Simulation summary

Q: What does optB86b-vdW+SOC give for TiKCs2F6 in Fm-3m, cubic (remark: doubtful: the cells may be in different spin or electronic states, so their differences needn't come from the stated change)?
A: The electronic density of states near the Fermi level (within about 0.2 eV) is 0.822 states/eV per atom.